Computed values

DFT (r2SCAN) gives CsLiCl2 [P4/nmm] a cathodic limit vs. Li of 0.00 V, a theoretical Li capacity of the first oxidation plateau of 85 mAh/g and a Li capacity of the first reduction step of 0 mAh/g.
DFT (r2SCAN) predicts that hexagonal LiF [P6₃/mmc] has a cathodic limit vs. Li of 0.00 V, a theoretical Li capacity of the first oxidation plateau of 1033 mAh/g and a Li capacity of the first reduction step of 0 mAh/g.